{"compound": "the reactant complex of the gas-phase abstraction Al(CH3CH(CH3)O)(CH3)2 + CF3 → Al(CH3C(CH3)O)(CH3)2 + CHF3", "system": "doublet", "method": "ωB97X-D3(BJ)", "r_C–H (bond cleaved in the reaction) [Å]": 1.11, "MBO(C–H) for the bond broken during the reaction": 0.93, "d(C–H) for the bond formed by the reaction [Å]": 4.85, "Mayer bond order of the C–H bond formed in the reaction": 0.00}
{"compound": "otherwise H-covered GaN(0001), strained by −1.5% in its plane", "system": "reaction NH3(g) + CH3* → NH2* + CH4(g) (exchange with a surface group; the molecule's H atom bonds to the surface group's C atom, and the rest of the molecule stays on the surface) at a surface Ga atom, H on three top atoms in four, a neighbouring Ga bears H, 1.02 nm² cell", "method": "HSE06-D3(BJ)//r²SCAN+rVV10", "remark": "not checked against measurements", "forward reaction barrier from the adsorbed state [eV]": 1.58, "ETS relative to separated reactants [eV]": -0.38, "reverse activation energy from the adsorbed products [eV]": 0.23}
{"compound": "hydroxylated anatase TiO2(001), with 4.7 terminal OH per nm²", "system": "N atom (in C7H20NSi, which has no bond to the surface; bonded to H, 2 C and Si; donating an H bond to O) of reacted SiMe3(NEt2) (turned into C7H20NSi (with H from the slab, with no bond to the surface)), coverage 0.78 per nm²", "method": "r²SCAN+rVV10", "remark": "the real surface's full reconstruction is left out; other products may be lower", "nitrogen–hydrogen bond length [Å]": 1.07, "nitrogen–carbon bond length [Å]": 1.50, "nitrogen–silicon bond length [Å]": 1.86, "H···O distance of the donated hydrogen bond [Å]": 1.59, "height relative to the topmost heavy atom of the surface before adsorption [Å]": 2.3}
{"compound": "α-cristobalite SiO₂(101) slab bearing 4.9 single silanols (≡Si-OH) per square nanometer of surface", "system": "band of the Mo-O stretch of O bonded to Mo and Si (mixed with the Si-O stretch of O bonded to Mo and Si; bend of OH bonded to Si; one mode per cell) at the reacting site before the step O-MoCl4* + BEt3 → O-MoEtCl3* + BEt2Cl (earlier: MoCl5 binds at O-H and loses Cl as HCl), 1.6 nm² per periodic cell", "method": "r²SCAN+rVV10", "remark": "such values missed their lab check in r2SCAN+rVV10", "ν̃_harm [1/cm]": 960}